[MEAM (force field)] MoPt4 (I4/m, No. 87), (100) facet, 6.2 Å thick film: specific surface energy = 2.68 J/m2
[r2SCAN meta-GGA] CdSiN2 (I-42d, No. 122): cell volume per atom = 11.8 Å^3/atom
[MACE-MPA-0 (machine-learned potential)] CsAgTeS3 (P21/c, No. 14): heat of formation = -0.44 eV/atom
[HSE06 hybrid DFT] Hf3Ge2 (P4/mbm, No. 127), Rh on the Ge site, substitution level 1/12: density of states within about 0.4 eV of the Fermi energy = 0.520 states/eV per atom
[DFT (PBEsol)] MgY2Te4 (C2/m, No. 12): cell volume per atom = 31.1 Å^3/atom
[DFT (PBEsol)] AgTeCl2F4 (I4/mmm): theoretical bandgap energy = 0.00 eV
[r2SCAN meta-GGA] Co3SiGe (Cm, No. 8): crystal density = 7.764 g/cm³, nearest-neighbor distance averaged over all atoms = 2.287 Å, mean Si–neighbor distance (8 nearest neighbors) = 2.332 Å, mean Ge–neighbor distance (8 nearest neighbors) = 2.352 Å
[DFT (PBEsol)] SrLa2ZrO6 (R3), Ta substituting for Zr, 1 in 4: substitution energy E_sub = 2.76 eV